optB88-vdW//rev-vdW-DF2 gives the reaction CH3CH2OH* → CH3CHOH* + H* on Ru(0001) precovered with 1.9 chd per nm² (1.59 nm² cell, chd: 1,3-cyclohexadiene) (remark: the same calculation in rev-vdW-DF2 missed its lab check on clean surfaces' barriers; any barrier to entering the layer is left out) an energy of the activated complex relative to the reactant in the gas phase of 0.02 eV.
optB88-vdW//rev-vdW-DF2 predicts that the elementary step BH3* → BH2* + H* on I-covered Mo(321) with 6.3 preadsorbed I atoms per nm² (A = 1.11 nm²) (remark: the same calculation in rev-vdW-DF2 missed its lab check on clean surfaces' barriers; any barrier to entering the layer is left out) has an energy of the activated complex relative to the reactant in the gas phase of -1.71 eV.
RPBE//rev-vdW-DF2 predicts that the reaction Ir(hfac)(CO)2* → Ir(hfac)(CO)* + CO* on Ir(211) precovered with 7.7 CO per nm² (1.82 nm² cell, hfac: hexafluoroacetylacetonate) has an energy of the activated complex relative to the reactant in the gas phase of 3.05 eV and a ΔE_TS relative to the clean surface (gas-phase reference for both) of 4.69 eV.
RPBE//rev-vdW-DF2 predicts that the reaction Rh(hfac)(CO)2* → Rh(hfac)(CO)* + CO* on Rh(211) precovered with 5.6 CH3 per nm² (1.78 nm² cell, hfac: hexafluoroacetylacetonate) has an energy of the activated complex relative to the reactant in the gas phase of 2.54 eV and a ΔE_TS relative to the clean surface (gas-phase reference for both) of 3.45 eV.